Formula; Case; Functional; Remark; Decadic logarithm of the rate constant for release of the gaseous product from the surface in s⁻¹ at 250 °C
OH-terminated amorphous SiO2 (4.1 OH nm⁻²); "reaction O-H* + Ru(EtCp)2 → O-Ru(EtCp)* + EtCpH (Ru(EtCp)2 = bis(ethylcyclopentadienyl)ruthenium) at a full inhibitor layer of 2,2,6,6-tetramethyl-3,5-heptanedione (enol) (bound by Hthd + OH* → C11H19O2* + H2O; 1.4 per nm²), less one molecule per cell,, 1.45 nm² cell, gas at 10 Pa"; transition-state theory on optB88-vdW//r2SCAN+rVV10; "not checked against measurements; one patch of a glass that a learned potential made; the slab has a lower form; with estimated vibrations"; -2.4